Q: What does strained cells' levels (r2SCAN, without spin-orbit coupling) give for Cu2S (space group P43212)?
A: The deformation potential E$_{def}$ of the valence band is 2.6 eV.

Task: estimate the strained cells' levels (r2SCAN, without spin-orbit coupling) result for In$_2$SiTe (space group I$\bar{4}$2d).
Answer: deformation potential E$_{def}$ of the valence band 1.5 eV

Q: What does strained cells' levels (r2SCAN, without spin-orbit coupling) give for HgBe$_2$Te$_3$ (space group Cc)?
A: The deformation potential E$_{def}$ of the valence band is 2.0 eV.

Q: What does strained cells' levels (r2SCAN, without spin-orbit coupling) give for Ag$_2$InGaSe$_4$ (space group I$\bar{4}$)?
A: The deformation potential E$_{def}$ of the valence band is 2.7 eV.

Q: What does strained cells' levels (r2SCAN, without spin-orbit coupling) give for CuZn2InSe4 (space group I-42m)?
A: The deformation potential E$_{def}$ of the valence band is 1.7 eV.

Task: estimate the strained cells' levels (r2SCAN, without spin-orbit coupling) result for Ge$_2$TeS$_2$ (space group Cc) (temperature: 600, bands: hse06, carriers: holes, doping: 19).
Answer: deformation potential E$_{def}$ of the valence band 1.9 eV

Q: What does strained cells' levels (r2SCAN, without spin-orbit coupling) give for Ga$_2$AlN$_3$ (space group Cmc2$_1$) (temperature: 600, bands: hse06, carriers: holes, doping: 19)?
A: The deformation potential E$_{def}$ of the valence band is 2.4 eV.

Q: What does strained cells' levels (r2SCAN, without spin-orbit coupling) give for KLiTe (space group P4/nmm)?
A: The deformation potential E$_{def}$ of the valence band is 1.8 eV.